First-principles data

[MACE-MPA-0 (machine-learned potential)] Pd3Zn2Al2 (#166): V/N = 16 A^3/atom